Within r²SCAN, O-site N near the a-HfO₂/a-InGaZn₄O₇ interface (1.9 Å into the amorphous InGaZn4O7 from interface 2, at a site bonded to 1 Ga + 1 In + 2 Zn) (remark: one site in one model; a metastable level in HSE06; the glass itself may hold the carrier; a nearby site is lower; a lower state of another sort isn't counted; includes a wider rearrangement of the stack; not converged with the cell's size; the same calculation in HSE06 missed its lab check) is found to have a trap energy ET − EV for the +5/+4 transition, with respect to the a-InGaZn₄O₇ valence band of 1.14 eV and a trap energy ET − EV for the +4/+3 transition, with respect to the a-InGaZn₄O₇ valence band of 0.93 eV. an O vacancy with 2 N in place of 2 O beside it near the interface of amorphous Al₂O₃ on amorphous InGaZn₄O₇ (0.1 Å into the amorphous Al2O3 from interface 1) was studied in HISS (remark: one site in one model; involves a charge at which two N have bonded as N2 or its anion; the defect moves or rebonds away from this site; includes a wider rearrangement of the stack; the same calculation in HSE06 missed its lab check), where its trap energy ET − EV for the +6/+5 transition, with respect to the a-InGaZn₄O₇ valence band equals 1.68 eV, its trap energy ET − EV for the +5/+4 transition, with respect to the a-InGaZn₄O₇ valence band equals 1.96 eV and its trap energy ET − EV for the +5/+3 transition, with respect to the a-InGaZn₄O₇ valence band equals 1.91 eV.